DFT results

compound  symmetry  functional  remark  calculated band gap Eg [eV]
PbSb2B6N6Te  #143  HSE06  -  0.46
Tl3PbZrTe4I  #14  HSE06  -  0.89
RbCuS2  #63  HSE06  -  1.43
CdNpO4  #65  r2SCAN+U  -  1.96
NaTaS2  #187  DD-r2SCANH with spin-orbit coupling  -  0.97
HgGeSe3  C2221  HSE06  -  1.68
Nd3Sc2Ga3O12 garnet  -  HSE06  4f levels left out  5.05
K4Ba2Y2Se6IBr  Pm  HSE06  -  2.85